DFT results

Calculations on TiGe2SiO8 (C2) with r2SCAN+rVV10 yield a formation enthalpy of -2.43 eV atom⁻¹.
Calculations on SrCaSi (P-62m) with DFT-r2SCAN yield a formation enthalpy of -0.51 eV atom⁻¹.
Calculations on cubic CsNaHfF6 (F-43m) with DFT-r2SCAN yield a net magnetization of 0.00 μB/atom.
With r2SCAN+rVV10, averaged at 300 K, we obtain for tetragonal Ac2O2Te (I4/mmm) an average effective mass of holes of 0.61 m_0.
With DFT-r2SCAN, we obtain for cubic Li3Sn4 (Im-3m) a net magnetization of 0.00 μB/atom.
Calculations on CaTc2Si2 (I4/mmm) with DFT-r2SCAN yield an Allen-Dynes logarithmic average frequency ω_ln calculated with the r2SCAN functional of 12.5 meV, a clean-limit London penetration depth (r2SCAN) of 64 nm, an intrinsic coherence length ξ_0 from r²SCAN of 37 nm, a relative width of the superconducting gap distribution on the Fermi surface (r2SCAN functional) of 70 % and an electron–phonon coupling constant times mean square phonon energy in r2SCAN of 260 meV².
With r2SCAN+rVV10, we obtain for triclinic LaTe2O5Cl (P-1) a static dielectric constant of 28.1.
With DFT-r2SCAN, we obtain for orthorhombic MgTiO(PO4)F (P212121) an optical permittivity ε_opt of 3.60, a lowest zone-center optical phonon frequency of 100 cm⁻¹, a highest Γ-point phonon frequency including LO–TO splitting of 1114 cm⁻¹, a wavenumber of the lowest infrared-active vibration of 125 cm⁻¹ and a static birefringence of 1.78.
Calculations on tetragonal CsAuI3 perovskite with r2SCAN+rVV10 yield a formation enthalpy of -0.82 eV atom⁻¹.
Calculations on SrBe2N2 (I4/mcm) with r2SCAN+rVV10 yield a net magnetization of 0.00 μB/atom.
With DFT-r2SCAN, we obtain for tetragonal Sc4Se5 (I4/m) a net magnetization of 0.00 μB/atom.
With DFT-PBEsol, we obtain for hexagonal BaV3O6(AsO3)(TeO3) (P63) a calculated minimum direct band gap of 2.50 eV.
Calculations on tetragonal Li2NiH4 (I4/mmm) with DFT-r2SCAN yield a formation enthalpy of -0.34 eV atom⁻¹.
With DFT-PBEsol, we obtain for cubic LiIrAl2 (Fm-3m) a ρ(300 K) for 8 nm × 8 nm wire of 21.4 μΩ cm.
Calculations on monoclinic La2Hg2Cd12Zn3 (C2/m) with DFT-PBEsol yield a mean linear thermal expansion coefficient at 300 K (full QHA, PBEsol) of 27.1 ppm/°C and a fraction of the positive thermal expansion canceled by negative-Grüneisen modes at 300 K (PBEsol) of 0.0 %.
Calculations on tetragonal BaRhIrAs2 (I-4m2) with PBEsol with the coupling to phonons yield an electronic specific heat coefficient γ of 9.88 mJ/(mol K²).
Calculations on orthorhombic MnAlSi (Fdd2) with r2SCAN+rVV10 yield a volume of 12.3 Å³/atom.
With HSE06+D3, we obtain for tetragonal LaTeCl (P4/nmm) a net magnetization of 0.00 μB/atom.
With r2SCAN+rVV10, for the best-conducting or the mean polarisation, we obtain for rhombohedral Ta2SiTe2 (R3m) (remark: above a zero of ε1 at 0.50 eV that is too damped to count) a lowest plasmon energy for the most conductive or the average polarisation of 19.52 eV.
With DFT-HSE06, we obtain for rhombohedral BiSbF6 (R3) a calculated minimum direct band gap of 6.29 eV.
Calculations on monoclinic ThZrBr8 (C2) with r2SCAN+rVV10 yield a net magnetization of 0.00 μB/atom.
With DFT-r2SCAN, we obtain for V3OsSi4 (R3) a lowest optical phonon frequency of 152 cm⁻¹, a highest zone-centre vibrational wavenumber excluding the longitudinal-optical (LO) shift of 493 cm⁻¹ and a root-mean-square vibrational frequency of 291 cm⁻¹.
With r2SCAN+rVV10, we obtain for AgScP2S6 (P-31c) a net magnetization of 0.00 μB/atom.
With DFT-r2SCAN, we obtain for rhombohedral Li3Cu2In5O10 (R3m) a net magnetization of 0.00 μB/atom.
With r2SCAN+rVV10, we obtain for rhombohedral V3Ru3Si2 (R32) a net magnetization of 0.00 μB/atom.
With r2SCAN+rVV10, we obtain for trigonal SbSeBr (P3m1) an electron effective mass of 0.37 m_0.
With DFT-HSE06, we obtain for rhombohedral Li2Pb2Te3 (R-3m) a calculated minimum direct band gap of 1.68 eV.
Calculations on K2TlAsS3 (P213) with r2SCAN+rVV10 yield a calculated minimum direct band gap of 2.56 eV.
With r2SCAN+rVV10, averaged at 300 K, we obtain for tetragonal AgCd2AlTe4 (I-42m) an average effective mass of holes of 0.70 m_0.
With r2SCAN+rVV10, we obtain for cubic Cs2KSbCl6 (Fm-3m) a formation enthalpy of -1.87 eV atom⁻¹.
Calculations on rhombohedral Tl2AcAuTe3 (R3m) with r2SCAN+rVV10 yield a formation enthalpy of -0.83 eV atom⁻¹.
With DFT-HSE06, we obtain for rhombohedral Ca3GeN3 (R-3) a calculated minimum direct band gap of 1.66 eV, a volumetric mass density of 3.45 g/cc and a signed distance to the hull of all other phases (positive above) of -9 meV per atom.